Computed values

atomic Br adsorbed on hydroxylated anatase TiO2(001), with 4.7 terminal OH per nm², coverage 0.78 per nm² | r2SCAN+rVV10 (remark: the real surface's reconstruction is left out) | net Bader charge on the adsorbate -0.13 e | vacuum level shift on adsorption 0.34 eV | magnitude of the adsorbate's Hirshfeld spin moment 0.75 μB
CH3NCH2 adsorbed on the Al/Rh-terminated RhAl(110) surface | rev-vdW-DF2 | shortest bond from adsorbate C to surface Rh 2.14 Å | shortest bond from adsorbate N to surface Al 1.92 Å | shortest bond from adsorbate N to surface Rh 2.22 Å | C-H bond length within the adsorbate 1.10 Å | longest C-N bond length within the adsorbate 1.47 Å
Ru(C2H5)(ads) → Ru(ads) + C2H5(ads) on Ru(0001) | harmonic transition-state theory on optB88-vdW//rev-vdW-DF2 (remark: the same calculation in rev-vdW-DF2 missed its lab check on barriers) | log10 of the forward rate constant in s⁻¹ (200 °C) 6.7 | log10 of the forward rate constant in s⁻¹ (300 °C) 7.6 | log10 of the forward rate constant in s⁻¹ (400 °C) 8.3 | log10 of the backward rate constant in s⁻¹ (300 °C, per site at unit coverages) 9.3
adsorbate-free CoSi2(111) cut to expose an intact Si-Co-Si sandwich layer, Si atom (in C2H6ClSi; bonded to 2 C and Cl, and to Co of the surface) of reacted SiMe2Cl2 (split into C2H6ClSi (on Co) and Cl (on Co and Si)), coverage 0.91 per nm² | r2SCAN ΔSCF on r2SCAN+rVV10 geometries (remark: its lab check passed, but had no case like this; other products may be lower) | core-level Si 2p3/2 binding energy (from the Fermi level, calibrated to one measured line) 99.93 eV | core-level Si 2p3/2 binding-energy shift (relative to the substrate's own line) 0.54 eV | initial-state part of the Si 2p3/2 shift (relative to the substrate's own line) -0.23 eV | final-state (screening) part of the Si 2p3/2 shift (relative to the substrate's own line) 0.77 eV
initially bare InP(110), after adsorbing 0.7 HBr per nm², removal of one surface atom as InBr(g), 1.47 nm² cell | rev-vdW-DF2//r2SCAN+rVV10 (remark: not checked against measurements; an upper bound) | removal energy (at the easiest site found, with any ligands taken from the surface) 2.24 eV
the gas-phase dissociation CF3CF2CHF2⁺ → CF3CF2CHF + F⁺, parent molecule: 1,1,1,2,2,3,3-heptafluoropropane | ωB97M-V//ωB97X-D3(BJ) (remark: not checked against measurements) | dissociation energy at 0 K 10.69 eV
hydroxylated monoclinic ZrO2(001) (7.5 bridging OH per nm²) with adsorbed SiCl4, coverage 0.93 per nm², intact | ωB97M-V//r2SCAN+rVV10 (remark: not checked against measurements) | adsorption energy (negative if bound) -1.79 eV
reduced-density amorphous InGaZnO4 (ρ = 4.75 g cm⁻³), Zn atom (bonded to 4 O; 2.35 Å from the defect) at interstitial H (charge +1; as a hydroxyl; nearest metals Ga at 2.2 Å, Zn at 2.3 Å, Zn at 2.4 Å, In at 3.1 Å and Ga at 3.1 Å) | HSE06 on r2SCAN geometries (remark: such values missed their lab check; a learned potential made the glass; includes a lasting rearrangement of the glass) | quadrupole coupling C_Q of ⁶⁷Zn 12.3 MHz